First-principles data

Na₂GaVF₈ (space group No. 65) was studied in r2SCAN+U, where its local magnetic moment on V equals 1.50 μ_B. Within r2SCAN, Ra₂EuMoO₆ (space group No. 225) is found to have a local magnetic moment on Eu of 6.33 μ_B and a local magnetic moment on Mo of 0.27 μ_B. Cs₃K₂VF₉ (space group No. 12) was studied in r2SCAN+U, where its local magnetic moment on V equals 0.79 μ_B. LiTiSi2O6 (space group C2/c) was studied in r2SCAN+U, where its local magnetic moment on Ti equals 0.71 μ_B.